Calculated properties

We ran rev-vdW-DF2 on CCHCHC(C)C on Ir(211) and found that its shortest C–Ir bond length between adsorbate and surface is 1.95 Å, its longest intra-adsorbate C-C bond length is 1.45 Å and its longest carbon-hydrogen bond length in the adsorbate is 1.10 Å.